DFT results

Task: estimate the binary-encounter-Bethe (BEB) theory on Hartree-Fock orbitals with an ωB97M-V threshold result for gaseous Co(tmeda) (name: (tetramethylethylenediamine)cobalt) (remark: not checked against measurements; its ionization threshold is unsure; Hartree-Fock's electronic state may differ from DFT's; a ground state's spin is unsure).
Answer: total electron-impact ionization cross section at 50 eV 23.2 Å², total electron-impact ionization cross section at 70 eV 24.6 Å², total electron-impact ionization cross section at 100 eV 24.1 Å², total electron-impact ionization cross section at 200 eV 19.6 Å², total electron-impact ionization cross section at 500 eV 12.0 Å² and total electron-impact ionization cross section at 1000 eV 7.41 Å²

Q: What does binary-encounter-Bethe (BEB) theory on Hartree-Fock orbitals with an ωB97M-V threshold give for gaseous Nb(NtBu)Br2 (name: dibromo(tert-butylimido)niobium) (remark: not checked against measurements; Hartree-Fock's electronic state may differ from DFT's)?
A: The total electron-impact ionization cross section at 50 eV is 23.2 Å², the total electron-impact ionization cross section at 70 eV is 24.3 Å², the total electron-impact ionization cross section at 100 eV is 23.4 Å², the total electron-impact ionization cross section at 200 eV is 18.2 Å², the total electron-impact ionization cross section at 500 eV is 10.6 Å² and the total electron-impact ionization cross section at 1000 eV is 6.37 Å².

Q: What does binary-encounter-Bethe (BEB) theory on Hartree-Fock orbitals with an ωB97M-V threshold give for gaseous W(CO)5(CNMe) (name: pentacarbonyl(methyl isocyanide)tungsten) (remark: not checked against measurements; its ionization threshold is unsure; Hartree-Fock's electronic state may differ from DFT's)?
A: The total electron-impact ionization cross section at 50 eV is 22.2 Å², the total electron-impact ionization cross section at 70 eV is 24.3 Å², the total electron-impact ionization cross section at 100 eV is 24.4 Å², the total electron-impact ionization cross section at 200 eV is 20.3 Å², the total electron-impact ionization cross section at 500 eV is 12.4 Å² and the total electron-impact ionization cross section at 1000 eV is 7.67 Å².

Q: What does binary-encounter-Bethe (BEB) theory on Hartree-Fock orbitals with an ωB97M-V threshold give for gaseous SrMe2 (name: dimethylstrontium) (remark: not checked against measurements)?
A: The total electron-impact ionization cross section at 50 eV is 12.3 Å², the total electron-impact ionization cross section at 70 eV is 12.1 Å², the total electron-impact ionization cross section at 100 eV is 11.1 Å², the total electron-impact ionization cross section at 200 eV is 8.17 Å², the total electron-impact ionization cross section at 500 eV is 4.52 Å² and the total electron-impact ionization cross section at 1000 eV is 2.67 Å².

Q: What does binary-encounter-Bethe (BEB) theory on Hartree-Fock orbitals with an ωB97M-V threshold give for gaseous TiH2 (name: titanium dihydride) (remark: not checked against measurements; Hartree-Fock's electronic state may differ from DFT's)?
A: The total electron-impact ionization cross section at 50 eV is 5.43 Å², the total electron-impact ionization cross section at 70 eV is 5.43 Å², the total electron-impact ionization cross section at 100 eV is 5.11 Å², the total electron-impact ionization cross section at 200 eV is 3.95 Å², the total electron-impact ionization cross section at 500 eV is 2.31 Å² and the total electron-impact ionization cross section at 1000 eV is 1.40 Å².

Task: estimate the binary-encounter-Bethe (BEB) theory on Hartree-Fock orbitals with an ωB97M-V threshold result for gaseous CoCp(OH2) (name: aqua(cyclopentadienyl)cobalt) (remark: not checked against measurements; Hartree-Fock's electronic state may differ from DFT's).
Answer: total electron-impact ionization cross section at 50 eV 16.0 Å², total electron-impact ionization cross section at 70 eV 17.2 Å², total electron-impact ionization cross section at 100 eV 17.2 Å², total electron-impact ionization cross section at 200 eV 14.4 Å², total electron-impact ionization cross section at 500 eV 8.95 Å² and total electron-impact ionization cross section at 1000 eV 5.58 Å²

Task: estimate the binary-encounter-Bethe (BEB) theory on Hartree-Fock orbitals with an ωB97M-V threshold result for gaseous MnH (name: manganese monohydride) (remark: not checked against measurements; Hartree-Fock's electronic state may differ from DFT's; a ground state's spin is unsure).
Answer: total electron-impact ionization cross section at 50 eV 4.75 Å², total electron-impact ionization cross section at 70 eV 4.64 Å², total electron-impact ionization cross section at 100 eV 4.32 Å², total electron-impact ionization cross section at 200 eV 3.38 Å², total electron-impact ionization cross section at 500 eV 2.06 Å² and total electron-impact ionization cross section at 1000 eV 1.29 Å²

Q: What does binary-encounter-Bethe (BEB) theory on Hartree-Fock orbitals with an ωB97M-V threshold give for gaseous RuF(CO)4 (name: tetracarbonylfluororuthenium) (remark: not checked against measurements; Hartree-Fock's electronic state may differ from DFT's)?
A: The total electron-impact ionization cross section at 50 eV is 12.6 Å², the total electron-impact ionization cross section at 70 eV is 14.5 Å², the total electron-impact ionization cross section at 100 eV is 15.1 Å², the total electron-impact ionization cross section at 200 eV is 13.3 Å², the total electron-impact ionization cross section at 500 eV is 8.52 Å² and the total electron-impact ionization cross section at 1000 eV is 5.35 Å².

Task: estimate the binary-encounter-Bethe (BEB) theory on Hartree-Fock orbitals with an ωB97M-V threshold result for gaseous RhMe(CO) (name: carbonyl(methyl)rhodium) (remark: not checked against measurements; Hartree-Fock's electronic state may differ from DFT's).
Answer: total electron-impact ionization cross section at 50 eV 11.1 Å², total electron-impact ionization cross section at 70 eV 11.9 Å², total electron-impact ionization cross section at 100 eV 11.8 Å², total electron-impact ionization cross section at 200 eV 9.70 Å², total electron-impact ionization cross section at 500 eV 5.90 Å² and total electron-impact ionization cross section at 1000 eV 3.63 Å²

Q: What does binary-encounter-Bethe (BEB) theory on Hartree-Fock orbitals with an ωB97M-V threshold give for gaseous GeMe3(NC4H8) (name: trimethyl(pyrrolidino)germane) (remark: not checked against measurements)?
A: The total electron-impact ionization cross section at 50 eV is 22.9 Å², the total electron-impact ionization cross section at 70 eV is 24.3 Å², the total electron-impact ionization cross section at 100 eV is 23.6 Å², the total electron-impact ionization cross section at 200 eV is 18.5 Å², the total electron-impact ionization cross section at 500 eV is 10.8 Å² and the total electron-impact ionization cross section at 1000 eV is 6.50 Å².

Q: What does binary-encounter-Bethe (BEB) theory on Hartree-Fock orbitals with an ωB97M-V threshold give for gaseous Zr(NEt2)4 (name: tetrakis(diethylamido)zirconium) (remark: not checked against measurements; Hartree-Fock's electronic state may differ from DFT's)?
A: The total electron-impact ionization cross section at 50 eV is 51.9 Å², the total electron-impact ionization cross section at 70 eV is 55.5 Å², the total electron-impact ionization cross section at 100 eV is 54.4 Å², the total electron-impact ionization cross section at 200 eV is 43.3 Å², the total electron-impact ionization cross section at 500 eV is 25.5 Å² and the total electron-impact ionization cross section at 1000 eV is 15.4 Å².

Q: What does binary-encounter-Bethe (BEB) theory on Hartree-Fock orbitals with an ωB97M-V threshold give for gaseous V(SiH3)3 (name: tris(silyl)vanadium) (remark: not checked against measurements; Hartree-Fock's electronic state may differ from DFT's)?
A: The total electron-impact ionization cross section at 50 eV is 17.3 Å², the total electron-impact ionization cross section at 70 eV is 17.4 Å², the total electron-impact ionization cross section at 100 eV is 16.3 Å², the total electron-impact ionization cross section at 200 eV is 12.3 Å², the total electron-impact ionization cross section at 500 eV is 6.99 Å² and the total electron-impact ionization cross section at 1000 eV is 4.18 Å².

Task: estimate the binary-encounter-Bethe (BEB) theory on Hartree-Fock orbitals with an ωB97M-V threshold result for gaseous W(C2H4)(CO)4 (name: tetracarbonyl(ethylene)tungsten) (remark: not checked against measurements; Hartree-Fock's electronic state may differ from DFT's).
Answer: total electron-impact ionization cross section at 50 eV 18.5 Å², total electron-impact ionization cross section at 70 eV 20.2 Å², total electron-impact ionization cross section at 100 eV 20.2 Å², total electron-impact ionization cross section at 200 eV 16.8 Å², total electron-impact ionization cross section at 500 eV 10.2 Å² and total electron-impact ionization cross section at 1000 eV 6.31 Å²

Q: What does binary-encounter-Bethe (BEB) theory on Hartree-Fock orbitals with an ωB97M-V threshold give for gaseous HfOBr (name: bromooxohafnium) (remark: not checked against measurements; Hartree-Fock's electronic state may differ from DFT's)?
A: The total electron-impact ionization cross section at 50 eV is 9.42 Å², the total electron-impact ionization cross section at 70 eV is 9.71 Å², the total electron-impact ionization cross section at 100 eV is 9.30 Å², the total electron-impact ionization cross section at 200 eV is 7.28 Å², the total electron-impact ionization cross section at 500 eV is 4.25 Å² and the total electron-impact ionization cross section at 1000 eV is 2.57 Å².

Task: estimate the binary-encounter-Bethe (BEB) theory on Hartree-Fock orbitals with an ωB97M-V threshold result for gaseous Hf(NH2)2(NMe2)2 (name: diamidobis(dimethylamido)hafnium) (remark: not checked against measurements; Hartree-Fock's electronic state may differ from DFT's).
Answer: total electron-impact ionization cross section at 50 eV 23.4 Å², total electron-impact ionization cross section at 70 eV 25.0 Å², total electron-impact ionization cross section at 100 eV 24.5 Å², total electron-impact ionization cross section at 200 eV 19.6 Å², total electron-impact ionization cross section at 500 eV 11.6 Å² and total electron-impact ionization cross section at 1000 eV 7.03 Å²

Task: estimate the binary-encounter-Bethe (BEB) theory on Hartree-Fock orbitals with an ωB97M-V threshold result for gaseous ZrF(NH2) (name: amidofluorozirconium) (remark: not checked against measurements; Hartree-Fock's electronic state may differ from DFT's; a ground state's spin is unsure).
Answer: total electron-impact ionization cross section at 50 eV 8.02 Å², total electron-impact ionization cross section at 70 eV 8.41 Å², total electron-impact ionization cross section at 100 eV 8.23 Å², total electron-impact ionization cross section at 200 eV 6.69 Å², total electron-impact ionization cross section at 500 eV 4.04 Å² and total electron-impact ionization cross section at 1000 eV 2.48 Å²